Computed values

Task: estimate the OFR2 result for MnF3 (Pm-3m) (no spin).
Answer: DOS within ~0.4 eV of EF 1.275 states/eV per atom

Q: What does r²SCAN give for TaMoCo₁₀ (R-3, no. 148)?
A: The DOS within ~0.4 eV of EF is 0.958 states/eV per atom, the spin polarisation of the electronic states near the Fermi level is -48.89 % and the max. atomic spin moment ms is 1.539 Bohr magnetons.

Task: estimate the optB88-vdW result for Ga₂Sb₄N₃P₃ (P3m1, no. 156).
Answer: DOS within ~0.4 eV of EF 0.373 states/eV per atom

Q: What does r²SCAN give for Zr₃PdNi₃Bi₄ (Pm, no. 6)?
A: The DOS within ~0.4 eV of EF is 0.473 states/eV per atom.

Q: What does optB86b-vdW+SOC give for Au₂Co₂TeO₆ (C2/m, no. 12) ((010)-plane biaxial strain: +4.5%, cell clamped out of plane)?
A: The DOS within ~0.4 eV of EF is 0.532 states/eV per atom, the max. atomic spin moment ms is 2.549 Bohr magnetons and the magnitude of the largest atomic orbital magnetic moment is 0.232 Bohr magnetons.

Task: estimate the rVV10 result for TaWMo₂S₈ (P3m1, no. 156).
Answer: DOS within ~0.4 eV of EF 0.193 states/eV per atom, G_VRH 33.50 GPa, Young's modulus E in the Hill approximation 84.24 GPa, elastic stiffness c11 204.2 GPa, elastic stiffness c12 58.21 GPa and elastic stiffness c13 12.03 GPa

Task: estimate the r2SCAN+rVV10 result for AgC4As3 (Ima2).
Answer: DOS within ~0.4 eV of EF 0.244 states/eV per atom

Task: estimate the r²SCAN result for Hg4LaZn (Pmma).
Answer: DOS within ~0.4 eV of EF 0.379 states/eV per atom

Q: What does DFT-LDA give for ordered Hf₀.₂Ti₀.₈S₂ (P-3m1, no. 164)?
A: The DOS within ~0.4 eV of EF is 0.243 states/eV per atom.

Task: estimate the r²SCAN result for Nb₄Mn₄Ni₄Zn₃Ga (P-43m, no. 215).
Answer: DOS within ~0.4 eV of EF 0.567 states/eV per atom, G_VRH 75.39 GPa, Young's modulus E in the Hill approximation 201.2 GPa, elastic stiffness c11 262.2 GPa, elastic stiffness c12 171.9 GPa and elastic stiffness c44 106.3 GPa

Task: estimate the r²SCAN result for CuGa₂Te₄ (Aem2, no. 39).
Answer: DOS within ~0.4 eV of EF 0.448 states/eV per atom and relative energy E_rel (reference: I-42m ordering) 6.163 meV per atom

Q: What does HSE12s give for Fe₅Ni₆Si (C2/m, no. 12)?
A: The DOS within ~0.4 eV of EF is 0.257 states/eV per atom, the spin polarisation of the electronic states near the Fermi level is -17.11 % and the max. atomic spin moment ms is 3.523 Bohr magnetons.